{"compound": "tetragonal YTi₂InC", "space_group": "P4/mmm", "method": "GGA-PBEsol", "DOS near E_F (about ±0.2 eV) [states/eV per atom]": 0.817, "VRH shear modulus G [GPa]": 85.55, "modulus of elasticity (Hill average) [GPa]": 208.8, "elastic stiffness c11 [GPa]": 264.5, "elastic stiffness c12 [GPa]": 85.93, "elastic stiffness c13 [GPa]": 40.45}
{"compound": "Ba2Zn2SiAl", "space_group": "P-6m2", "method": "mBEEF", "DOS near E_F (about ±0.2 eV) [states/eV per atom]": 0.470}
{"compound": "orthorhombic CuSn₂", "space_group": "Pnnm", "system": "lattice parameters set to AuSn₂ values", "method": "GGA-PBEsol", "DOS near E_F (about ±0.2 eV) [states/eV per atom]": 0.465}
{"compound": "IrNiCu", "space_group": "I4mm", "system": "at 10 GPa", "method": "r2SCAN+SOC", "DOS near E_F (about ±0.2 eV) [states/eV per atom]": 1.193, "⟨v_F⟩ [10⁵ m/s]": 2.660}